Crystal	Symmetry	System	Functional	Remark	Result
(112̄0)-oriented Al₃CuPt surface	P3m1	t_film = 8.4 Å	PBEsol	-	E_vac − E_F 4.71 eV
ZnCd₂SSe₂	Pm	neutral vacant Zn site (Va_{Zn}) (next to 2 S and 2 Se), vs. pure elements, 48 atoms/cell	HSE06	doubtful: it includes the strain energy of another functional's geometry	E_f 4.59 eV
Y2Sc2CSb2	I4/mmm	(100) surface, 6.7 Å film	PBEsol	-	mean density of states in a window of roughly ±0.2 eV centred on E_F 0.845 states/eV per atom
(101̄0)-oriented nickel germanide surface	P6/mmm	t_film = 5.7 Å	r2SCAN	doubtful: the k-mesh, or the interpolation on it, may be too coarse	mean density of states in a window of roughly ±0.2 eV centred on E_F 0.590 states/eV per atom
TiNi2CuAl2	Amm2	neutral Cu-on-Ti antisite, 24-atom cell, from the pure elements	PBEsol	-	E_f 0.36 eV
(100)-oriented Sn₄PSe₃ surface	I4/mmm	t_film = 5.8 Å	HSE06	-	theoretical E_g 0.00 eV
(010)-oriented LaSrO₄ surface	Cm	t_film = 10.1 Å	WC	-	theoretical E_g 0.00 eV
LaMg₈	-	thin (110)-oriented layer, ~14 Å slab cut parallel to {100} of the cubic parent structure, with Ca occupying the outermost Mg sites	HSE03+SOC	-	E_vac − E_F 3.13 eV
ordered Al₀.₅Ga₀.₅P₀.₅Sb₀.₅	Pm	-	PBEsol	-	Voigt–Reuss–Hill shear modulus 35.18 GPa; isotropic Young's modulus in the Voigt–Reuss–Hill (VRH) scheme 89.42 GPa; maximum phonon frequency at Γ (simulation cell) 416.0 cm⁻¹; enthalpy of mixing ΔH_mix from the Pmn21 end members Ga₂PSb and Al₂PSb 3.514 meV per atom; polycrystalline Poisson's ratio ν (Hill average) 0.271; empirical-model Hv 5.313 GPa
(112̄0)-oriented Sn₂AgSb surface	R3̄m	t_film = 4.2 Å	SCAN+rVV10	-	mean density of states in a window of roughly ±0.2 eV centred on E_F 0.466 states/eV per atom
C15 TiCo2	Fd-3m	Cu substituting for Co, 1 in 16	AM05	-	mean density of states in a window of roughly ±0.4 eV centred on E_F 1.415 states/eV per atom
GaHg₂CuTe₄	I4̄2m	Sb on the Te site (Sb_{Te}), substitution level 1/16	r2SCAN+D3(BJ)+SOC	doubtful: it includes the strain energy of another functional's geometry	ΔE_sub 0.69 eV
(110)-oriented BeGeSb₂ surface	I4̄2d	t_film = 8.2 Å	PBEsol	-	ionization potential 4.58 eV
PtRu₆	P3̄m1	-	HSE06	-	formation energy per atom 0.01 eV per atom
NbPtSi	Pnma	-	AM05	-	mean density of states in a window of roughly ±0.4 eV centred on E_F 0.575 states/eV per atom
Sn₂Ti₆O	Fm3̄m	neutral vacant Sn site (Va_{Sn}), supercell of 36 atoms	PBEsol	-	mean density of states in a window of roughly ±0.4 eV centred on E_F 1.011 states/eV per atom
Au₈NbTi	P4/m	-	r2SCAN	-	magnetization M 0.14 Bohr magnetons per atom
(112̄0)-oriented Al₄RhIr₂Ti surface	R3̄m	t_film = 4.3 Å	PBEsol	not the ground state; doubtful	mean density of states in a window of roughly ±0.2 eV centred on E_F 0.627 states/eV per atom
InSbTe₃	Cm	-	rVV10	-	mean density of states in a window of roughly ±0.4 eV centred on E_F 0.291 states/eV per atom
CsBi2F7	Cmmm	-	HSE06	-	length of lattice vector a 7.308 Å; lattice constant b 11.97 Å; lattice constant c 4.554 Å; ρ_calc 5.703 g cm⁻³; mean nearest-neighbour (NN) spacing 2.399 Å; smallest interatomic separation 2.283 Å
Sc4C2SbP	P-6m2	-	HSE06	-	mean density of states in a window of roughly ±0.4 eV centred on E_F 0.175 states/eV per atom
IrCs₃F₆	C2/m	neutral interstitial O atom (Oᵢ), supercell of 30 atoms	PBEsol	doubtful: differences from other cells or methods may come from unequal k-meshes, smearings or other settings	maximum local spin moment 0.667 μB
ordered Sc₃AsTe₁.₅Se₀.₅	C2/m	-	PBEsol	-	mean density of states in a window of roughly ±0.4 eV centred on E_F 0.488 states/eV per atom
Al₄Co₃Ir	P4/mmm	neutral Co-on-Ir antisite (Co_{Ir}), vs. pure elements, 32 atoms/cell	MACE-MPA-0 (machine-learned potential)	-	E_f 0.73 eV
HfScN₂	P4/mmm	Zr on the Hf site (Zr_{Hf}), substitution level 1/8	r2SCAN	-	length of lattice vector a 3.193 Å; lattice constant c 4.495 Å; mean dopant-site bond length (CN = 6) 2.284 Å; atomic volume change ΔΩ/Ω_0 0.324 %
CoBaF₆	R3̄m	neutral vacant Ba site (Va_{Ba}), vs. pure elements, 32 atoms/cell	r2SCAN	-	E_f 14.30 eV
(100)-oriented InAgAuPd surface	I4̄m2	t_film = 8.3 Å	optPBE-vdW	-	mean density of states in a window of roughly ±0.2 eV centred on E_F 0.401 states/eV per atom
In4Al4N2AsP5	Imm2	-	PBEsol	-	theoretical E_g 0.00 eV
Mn3Co2Pt2Ni5	Pm	neutral Co-on-Mn antisite (next to 4 Co, 4 Ni and 4 Pt), 24-atom cell, from the pure elements	optPBE-vdW	doubtful: it includes the strain energy of another functional's geometry	E_f 0.29 eV
(001)-oriented ordered Sn₀.₅Ge₀.₅ surface	Pmma	hydrogen-terminated film, 6.2 Å thick	r2SCAN	-	E_surf with the bulk solid and H₂ molecules as reference states 0.853 J/m^2
ordered W₀.₅Mo₀.₅S₀.₅Se₁.₅	P2₁/m	-	HSE06+D3	-	mean spacing of neighbouring layers 6.503 Å
MgK₂C₂O₆	R3̄m	neutral vacant C site (Va_{C}), vs. pure elements, 33 atoms/cell	HSE06	doubtful: it includes the strain energy of another functional's geometry	E_f 10.73 eV